Calculated properties

BiSnAg2Au2 [I4mm], (100)-oriented surface, 8.3 Å thick film
functional: r2SCAN meta-GGA
mean density of states in a window of roughly ±0.2 eV centred on EF: 0.394 states/eV per atom

Fr2AgGaF6 [Fm-3m], Pb substituting for Ga, 1 in 4
functional: HSE06 hybrid DFT
remark: doubtful: the moment doesn't fit the electron count, so bands are partly filled on this k-mesh
calculated largest Eg near the Fermi energy: 3.643 eV
calculated occupied-unoccupied gap: 0.000 eV
net spin magnetization integrated over the cell: 0.750 Bohr magnetons
max. atomic spin moment ms: 0.098 Bohr magnetons